We ran PBEsol with a finer k-mesh on r²SCAN+rVV10 geometries on a w-Al0.86Sc0.14N(0001) capacitor (Ta(111) electrodes, shorted, V = 0) (8 cation layers thick, ordered alloy with zigzag minority-cation chains, bcc Ta strained to match the film, abrupt interfaces, single domain) (remark: the same calculation in HSE06 missed its lab check; an electrode reconstructed) and found that its electron injection barrier at the electrode from which the polarization points away is 1.38 eV, its electron barrier height for polarization directed toward the interface is 1.29 eV, its Schottky barrier for holes Φ_Bp (P away from the contact) is 1.87 eV and its depth of the valence-band maximum below the electrode Fermi level (P toward the interface) is 1.96 eV.
We ran r²SCAN+rVV10 on a ferroelectric o-phase (Pca21) HfO2 (001) layer between two grounded W (110) contacts (8 cation planes thick, bcc W strained to fit the film, abrupt single-domain model, polarization counted from cubic fluorite, with 1/2 H added for each outermost cation at its top interface, polarized away from the top interface) (remark: the same calculation in HSE06 missed its lab check) and found that its electron injection barrier at the electrode from which the polarization points away is 2.03 eV, its electron barrier height for polarization directed toward the interface is 2.35 eV, its Schottky barrier for holes Φ_Bp (P away from the contact) is 2.94 eV and its depth of the valence-band maximum below the electrode Fermi level (P toward the interface) is 2.63 eV.
When a w-Al0.67Sc0.33N(0001) capacitor (Mo(110) electrodes, shorted, V = 0) (8 cation planes thick, ordered alloy with zigzag chains of the rarer cation, bcc Mo strained to fit the film, abrupt single-domain model, with Al in place of all the outermost cations at its top interface, polarized toward the top interface) is calculated with RPBE on r²SCAN+rVV10 geometries (remark: the same calculation in HSE06 missed its lab check), the electron injection barrier at the electrode from which the polarization points away is 0.80 eV, the electron barrier height for polarization directed toward the interface is 1.19 eV, the Schottky barrier for holes Φ_Bp (P away from the contact) is 2.14 eV and the depth of the valence-band maximum below the electrode Fermi level (P toward the interface) is 1.74 eV.
We ran HSE06 band edges on the r²SCAN+rVV10 line-up on a shorted capacitor of wurtzite Al0.67Sc0.33N (0001) between Pt(111) electrodes (8 cation planes thick, ordered alloy with zigzag chains of the rarer cation, fcc Pt strained to fit the film, abrupt single-domain model, with 1 N removed and 1 O added for each outermost cation at its top interface, polarized toward the top interface) (remark: this method missed its lab check; a band edge is near the Fermi level in r2SCAN+rVV10, so carriers may spill into the film) and found that its electron injection barrier at the electrode from which the polarization points away is 1.91 eV, its electron barrier height for polarization directed toward the interface is 0.22 eV, its Schottky barrier for holes Φ_Bp (P away from the contact) is 1.84 eV and its depth of the valence-band maximum below the electrode Fermi level (P toward the interface) is 3.52 eV.
We ran RPBE on r²SCAN+rVV10 geometries on a shorted capacitor of polar (Pca21) Hf0.5Zr0.5O2 (001) between Ti-ended TiN(111) electrodes (8 cation planes thick, ordered alloy, rock-salt TiN strained to fit the film, abrupt single-domain model, polarization counted from cubic fluorite, with 1/2 N added for each outermost cation at its top interface, polarized away from the top interface) (remark: the same calculation in HSE06 missed its lab check; the film became distorted at an interface) and found that its electron barrier height for polarization directed toward the interface is 0.30 eV.
When a shorted capacitor of polar (Pca21) ZrO2 (001) between W(110) electrodes (8 cation planes thick, bcc W strained to fit the film, abrupt single-domain model, polarization counted from cubic fluorite, with 1/2 H added for each outermost cation at its top interface, polarized away from the top interface) is calculated with LDA on r²SCAN+rVV10 geometries (remark: the same calculation in HSE06 missed its lab check), the electron injection barrier at the electrode from which the polarization points away is 1.26 eV, the electron barrier height for polarization directed toward the interface is 1.58 eV, the Schottky barrier for holes Φ_Bp (P away from the contact) is 2.55 eV and the depth of the valence-band maximum below the electrode Fermi level (P toward the interface) is 2.23 eV.
We ran TASK on r²SCAN+rVV10 geometries on a ferroelectric o-phase (Pca21) Hf0.5Zr0.5O2 (001) layer between two grounded Au (110) contacts (monodomain ordered-alloy ferroelectric 8 cation layers thick, fcc Au constrained to its in-plane lattice, abrupt interfaces, polarization with respect to Fm-3m fluorite) (remark: the same calculation in HSE06 missed its lab check; the electrode is strained by up to 6.0%; an electrode reconstructed) and found that its electron injection barrier at the electrode from which the polarization points away is 3.50 eV, its electron barrier height for polarization directed toward the interface is 3.57 eV, its Schottky barrier for holes Φ_Bp (P away from the contact) is 1.91 eV and its depth of the valence-band maximum below the electrode Fermi level (P toward the interface) is 1.84 eV.
When a shorted capacitor of tetragonal (P4mm) PbZr0.5Ti0.5O3 (001) between O-ended RuO2(101) electrodes (11 cation planes thick, ending in (Zr,Ti)O2, ordered alloy, rutile RuO2 strained to fit the film, abrupt single-domain model) is calculated with HSE06 band edges on the r²SCAN+rVV10 line-up (remark: this method missed its lab check; the electrode is strained by up to 5.5%; an electrode reconstructed; sensitive to spin), the electron injection barrier at the electrode from which the polarization points away is 2.62 eV, the electron barrier height for polarization directed toward the interface is 1.44 eV, the Schottky barrier for holes Φ_Bp (P away from the contact) is 0.95 eV and the depth of the valence-band maximum below the electrode Fermi level (P toward the interface) is 2.13 eV.
We ran r²SCAN+rVV10 on a ferroelectric o-phase (Pca21) ZrO2 (001) layer between two grounded Ti (0001) contacts (8-cation-plane film, Ti (hcp) strained to match, abrupt contacts, single-domain state, P vs. cubic fluorite) (remark: the same calculation in HSE06 missed its lab check; the film became distorted at an interface) and found that its electron injection barrier at the electrode from which the polarization points away is 0.77 eV and its electron barrier height for polarization directed toward the interface is 0.44 eV.
When a short-circuited capacitor of monoclinic P21/c Hf0.5Zr0.5O2 (001) between O-terminated RuO2(100) electrodes (8 cation planes thick, ordered alloy, clamped to the polar phase's lattice, twofold axis a along the polar phase's long axis, rutile RuO2 strained to fit the film, abrupt single-domain model) is calculated with TASK on r²SCAN+rVV10 geometries (remark: the same calculation in HSE06 missed its lab check), the n-type Schottky barrier height Φ_Bn (mean of the two interfaces) is 3.35 eV and the mean Schottky barrier for holes at the two interfaces is 1.79 eV.
When a short-circuited RuAl(110)/Hf0.5Zr0.5O2(001)/RuAl(110) capacitor with a ferroelectric Pca2_1 film (thickness 8 cation planes, ordered alloy, CsCl-structured RuAl at the film's in-plane lattice, abrupt single-domain model, polarization from the cubic fluorite reference, 1/2 F per outermost cation added at the top interface, P pointing down, away from the top interface) is calculated with PBEsol with a finer k-mesh on r²SCAN+rVV10 geometries (remark: the same calculation in HSE06 missed its lab check), the electron injection barrier at the electrode from which the polarization points away is 1.34 eV, the electron barrier height for polarization directed toward the interface is 1.48 eV, the Schottky barrier for holes Φ_Bp (P away from the contact) is 2.70 eV and the depth of the valence-band maximum below the electrode Fermi level (P toward the interface) is 2.57 eV.
When a shorted capacitor of polar (Pca21) Hf0.5Zr0.5O2 (111) between Pt(111) electrodes (6 cation planes thick, ordered alloy, fcc Pt strained to fit the film, abrupt single-domain model, polarization counted from cubic fluorite, with 1/2 O added and 1/2 H added for each outermost cation at its top interface, polarized toward the top interface) is calculated with LDA on r²SCAN+rVV10 geometries (remark: the same calculation in HSE06 missed its lab check; an electrode reconstructed), the electron injection barrier at the electrode from which the polarization points away is 2.14 eV, the electron barrier height for polarization directed toward the interface is 2.39 eV, the Schottky barrier for holes Φ_Bp (P away from the contact) is 1.82 eV and the depth of the valence-band maximum below the electrode Fermi level (P toward the interface) is 1.57 eV.
When a shorted capacitor of tetragonal (P4mm) BaTiO3 (001) between Pt(001) electrodes (17 cation planes thick, ending in TiO2, fcc Pt strained to fit the film, abrupt single-domain model, with Sn in place of all the outermost cations at its top interface, polarized toward the top interface, reached by spontaneous reversal from the opposite polarity) is calculated with TASK on r²SCAN+rVV10 geometries (remark: the same calculation in HSE06 missed its lab check), the electron injection barrier at the electrode from which the polarization points away is 0.64 eV, the electron barrier height for polarization directed toward the interface is 1.86 eV, the Schottky barrier for holes Φ_Bp (P away from the contact) is 2.01 eV and the depth of the valence-band maximum below the electrode Fermi level (P toward the interface) is 0.78 eV.
We ran TASK on r²SCAN+rVV10 geometries on the W(110)/Al0.67Sc0.33N(0001)/Pt(111) capacitor, listed top to bottom, with wurtzite Al0.67Sc0.33N, short-circuited (8 cation planes thick, ordered alloy with zigzag chains of the rarer cation, fcc Pt and bcc W strained to fit the film, abrupt single-domain model, polarized away from the top interface) (remark: the same calculation in HSE06 missed its lab check; an electrode reconstructed) and found that its electron injection barrier at the electrode from which the polarization points away is 1.36 eV, its electron barrier height for polarization directed toward the interface is 2.71 eV, its Schottky barrier for holes Φ_Bp (P away from the contact) is 2.69 eV and its depth of the valence-band maximum below the electrode Fermi level (P toward the interface) is 1.33 eV.
When the short-circuited IrO2(100)/Pca2_1-Hf0.5Zr0.5O2(001)/IrO2(100) heterostructure with each electrode terminated by its O plane (8 cation planes thick, ordered alloy, rutile IrO2 strained to fit the film, abrupt single-domain model, polarization counted from cubic fluorite, with 1/2 O added and 1/2 H added for each outermost cation at its top interface, polarized toward the top interface) is calculated with TASK on r²SCAN+rVV10 geometries (remark: the same calculation in HSE06 missed its lab check; sensitive to spin), the electron injection barrier at the electrode from which the polarization points away is 4.22 eV, the electron barrier height for polarization directed toward the interface is 4.37 eV, the Schottky barrier for holes Φ_Bp (P away from the contact) is 1.14 eV and the depth of the valence-band maximum below the electrode Fermi level (P toward the interface) is 0.99 eV.
We ran HSE06 band edges on the r²SCAN+rVV10 line-up on the short-circuited TaN(111)/Pca2_1-Hf0.5Zr0.5O2(001)/TaN(111) heterostructure with each electrode terminated by its Ta plane (abrupt-interface monodomain model, ordered alloy 8 cation planes thick, TaN (rock salt) epitaxially strained to the film, P vs. cubic fluorite, added F coverage of 1/2 per outermost cation at the upper interface, P toward the upper interface) (remark: this method missed its lab check; an electrode reconstructed) and found that its electron injection barrier at the electrode from which the polarization points away is 1.44 eV, its electron barrier height for polarization directed toward the interface is 1.21 eV, its Schottky barrier for holes Φ_Bp (P away from the contact) is 4.34 eV and its depth of the valence-band maximum below the electrode Fermi level (P toward the interface) is 4.56 eV.